{"compound": "InGaZnO4 in the amorphous phase", "system": "Ga atom (neighbours O at 1.82, 1.84, 1.85 and 1.90 Å; nearest metal Ga at 3.01 Å; 3.55 Å from the defect) at interstitial H (charge +1; as a hydroxyl; nearest metals Ga at 2.4 Å, In at 2.6 Å, Ga at 2.8 Å, Ga at 2.9 Å and Zn at 3.0 Å)", "method": "DFT (r2SCAN)", "remark": "such values missed their lab check; a learned potential made the glass; includes a lasting rearrangement of the glass", "⁷¹Ga C_Q [MHz]": 25.2, "quadrupole asymmetry parameter η": 0.31}
{"compound": "low quartz (SiO2)", "system": "Hg_Si, ground-state configuration in each charge state", "method": "hybrid DFT (HSE06)", "remark": "it may have changed its form; not checked against measurements", "change in defect formation energy at +2% biaxial strain in the (001) plane for charge state -2, with the Fermi level at the VBM [meV]": -305}